First-principles data

rev-vdW-DF2 run on ordered GeS0.5Se0.5 (space group No. 31), -0.5% isotropic strain within the (010) plane finished: longest S bond length in the first coordination shell = 2.488 Å
GGA-PBEsol run on ordered Cd0.2Zn0.8S0.8Te0.1Se0.1 (space group No. 6), uniaxial [100] strain of +1.5% finished: longest S bond length in the first coordination shell = 2.521 Å, mean ε_trans = -0.449 %
r²SCAN run on Pb2SSe (space group C2/m), +3% biaxial strain in the (001) plane finished: longest S bond length in the first coordination shell = 3.068 Å, strain along the (001) plane normal = -2.121 %
PBE+D3(BJ) run on TaWMo2S8 (space group No. 25), uniaxial [100] strain of +3.6% finished: longest S bond length in the first coordination shell = 2.452 Å, mean ε_trans = -0.637 %
r²SCAN run on BeZnSTe (space group No. 8), +0.8% isotropic strain within the (001) plane finished: longest S bond length in the first coordination shell = 2.381 Å, strain along the (001) plane normal = -0.629 %
GGA-PBEsol run on Mg3HgSTe3 (space group Pmm2) finished: longest S bond length in the first coordination shell = 2.634 Å
GGA-PBE run on TiSnS2Se2 (space group No. 8), uniaxial [100] strain of -2.4% finished: longest S bond length in the first coordination shell = 2.697 Å, mean ε_trans = 0.676 %
PBE+D3(BJ) run on ZrWMo2S8 (space group No. 25) finished: longest S bond length in the first coordination shell = 2.557 Å